Calculated properties

- Ta3Nb2N5 (Amm2), -0.5% biaxial strain in the (001) plane: r2SCAN average DOS within approximately ±0.2 eV of the Fermi level 0.035 states/eV per atom, energy relative to the unstrained structure 1.345 meV atom⁻¹, mean in-plane normal stress in the tension-positive convention -4.075 GPa
- tetragonal intermetallic Fe2CoPd5 (P4/mmm, No. 123), +0.75% biaxial strain in the (100) plane: WC average DOS within approximately ±0.2 eV of the Fermi level 0.682 states/eV per atom, spin polarization near the Fermi level -53.80 %, largest atomic spin magnetic moment 3.152 Bohr magnetons